Simulation summary

We ran r2SCAN+U on Ca1 Co1 Mg14 O16 in Pmmm and found that its largest atomic moment is 2.55 μB, its magnetisation is 0.00 T and its lead of parallel spins over the best other order is -36 meV per magnetic atom.
When S9 V5 in C2 is calculated with DFT (r2SCAN) (remark: the magnetic order is undecided), the largest atomic moment is 1.79 μB, the magnetisation is 0.28 T, the size of the spin polarisation at Fermi level is 90 % and the lead of parallel spins over the best other order is -1 meV per magnetic atom.
When C1 Cr1 Nb1 in P4/nmm is calculated with DFT (r2SCAN), the largest atomic moment is 1.96 μB, the magnetisation is 0.00 T, the size of the spin polarisation at Fermi level is 0.00 % and the lead of parallel spins over the best other order is -196 meV per magnetic atom.
We ran DFT (r2SCAN) on Al1 Fe2 Pt3 in P2<sub>1</sub>/m and found that its largest atomic moment is 3.25 μB, its magnetisation is 0.98 T, its size of the spin polarisation at Fermi level is 6 % and its lead of parallel spins over the best other order is 43 meV per magnetic atom.